At the r²SCAN level, a single copper impurity atom in CoNiSi$_4$ [R-3m] shows a heat of solution of Cu on Si's site of 0.68 eV, a heat of solution of Cu on Si's site at saturation of 0.70 eV and a change of volume by one atom of Cu on Si's site of 1.2 Å³.